According to HSE06, RbInS₂O₈ [C2/m] has a computed direct gap Eg^dir of 6.14 eV and a computed band gap including spin-orbit coupling of 6.02 eV.
According to r²SCAN, LaNi3Cu2 [P6/mmm] has a ρλ along the worst axis of 17.0 ×10⁻¹⁶ Ω m².